Within GGA-PBEsol, Pt_W at a ⟨100⟩-type edge dislocation in cubic W (Im-3m) (b = ⟨100⟩, ξ ∥ ⟨011⟩, (011) glide plane, defect repeated periodically every 8.9 Å along the line) is found to have a shortest interatomic distance to Pt in the bulk crystal of 2.77 Å and a net charge on the platinum atom from Löwdin population analysis, in the bulk of 0.41 e.